{"compound": "reaction Sc(CH3)Cp2* → ScCp2* + CH3* on Al/Sc-terminated Al3Sc(111)", "method": "r2SCAN+rVV10//rev-vdW-DF2", "remark": "the same calculation in rev-vdW-DF2 missed its lab check; an adsorbate's ring lies on the surface, and has nearly left its metal", "energy barrier for the surface reaction from the adsorbed initial state [eV]": 0.27}
{"compound": "HCHO(ads) → CH2(ads) + O(ads) on Rh(111) at a Cl precoverage of 6.0 nm⁻²", "system": "slab cell with a surface area of 1.01 nm²", "method": "RPBE//rev-vdW-DF2", "energy barrier for the surface reaction from the adsorbed initial state [eV]": 1.51, "reverse Ea relative to isolated adsorbed products [eV]": 1.15, "transition-state energy relative to the gas-phase reactant [eV]": 1.53, "change in transition-state energy from the clean surface, with both energies relative to the gas [eV]": 0.75}